DD-PBE0 on HSE06 geometries gives F on O's site next to a vacancy of Si in α-quartz SiO2 [P3221] (charge -2, spin 1/2, about C1 symmetry, nucleus: Si with 4 O at 1.58 to 1.66 Å, 3.54 Å from the atom with the most spin) (remark: HSE06, which gave the structure, may spread the hole too far) a net spin on the atom (in its Voronoi cell) of 0.009 electrons. HSE06 hybrid DFT predicts that the point defect As_O in baddeleyite-type HfO2 (charge +2, spin 1/2, on the O site with 3 Hf at a mean 2.08 Å, about C1 symmetry, nucleus: Hf with 6 O at 2.04 to 2.19 Å and 1 As at 2.56 Å, 2.56 Å from the atom with the most spin) (remark: this charge is never the stable one) has a net spin on the atom (in its Voronoi cell) of 0.052 electrons, a net s spin on the atom (in its PAW sphere) of 0.001 electrons, a net p spin on the atom (in its PAW sphere) of 0.002 electrons and a net d spin on the atom (in its PAW sphere) of 0.036 electrons.